{"compound": "titanium aluminum oxide (Ti6Al2O)", "space_group": "P-3m1, No. 164", "system": "(0001) facet, d_slab = 9.3 Å", "method": "SCAN", "work function [eV]": 4.53}
{"compound": "Lu2Pt", "space_group": "Pnma", "system": "(010) surface, 9.2 Å film", "method": "DFT-r2SCAN", "work function [eV]": 3.27}
{"compound": "Ir-Co compound Ir4Co5", "system": "film, in (110) orientation,, slab thickness ca. 11 Å, Miller indices {100} in the underlying cubic lattice, Ni substitution at the outermost Co positions", "method": "DFT-HSE06", "remark": "doubtful", "work function [eV]": 4.54}
{"compound": "LaRu2SiAs (100)", "space_group": "I4mm, No. 107", "system": "d_slab = 8.4 Å", "method": "DFT-HSE06", "work function [eV]": 4.01}